Simulation summary

At the DD-PBE0 on HSE06 geometries level, interstitial C in β-Si3N4 (space group P63/m) (charge 0, spin 1, about Cs symmetry, nucleus: Si with 4 N at 1.72 to 1.74 Å, 3.3 Å from the atom with the most spin, mean of 2 alike) (remark: the isotropic part lacks core polarization) shows an A_iso(²⁹Si) of -3.09 MHz and a ²⁹Si dipolar hyperfine coupling T (A∥ = a_iso + 2T) of -0.47 MHz. According to PBEsol on HSE06 geometries, a substitutional boron impurity at the silicon site neighboring a substitutional magnesium impurity at the silicon site in α-quartz silicon dioxide (space group P3₂21, trigonal) (charge 0, spin 1/2, about C1 symmetry, nucleus: Si with 4 O at 1.56 to 1.64 Å, 4.0 Å from the atom with the most spin) (remark: the isotropic part lacks core polarization) has an A_iso(²⁹Si) of 0.20 MHz and a ²⁹Si dipolar hyperfine coupling T (A∥ = a_iso + 2T) of -0.26 MHz. According to r2SCAN on HSE06 geometries, a silicon self-interstitial in silicon (charge -1, spin 1/2, about C2v symmetry, nucleus: Si with 4 Si at 2.36 Å, 5.37 Å from the atom with the most spin, mean of 4 alike) (remark: probably depends on the cell's size; sensitive to the k-mesh; the isotropic part lacks core polarization) has an A_iso(²⁹Si) of -7.10 MHz and a ²⁹Si dipolar hyperfine coupling T (A∥ = a_iso + 2T) of -0.24 MHz. At the r2SCAN on HSE06 geometries level, a titanium interstitial defect in 4H-silicon carbide (4H polytype, charge 0, spin 1, about Cs symmetry, nucleus: Si with 4 C at 1.86 to 1.98 Å and 1 Ti at 2.45 Å, 2.45 Å from the atom with the most spin, mean of 2 alike) (remark: the ground state is unsure; the isotropic part lacks core polarization) shows an A_iso(²⁹Si) of 11.6 MHz and a ²⁹Si dipolar hyperfine coupling T (A∥ = a_iso + 2T) of 0.83 MHz.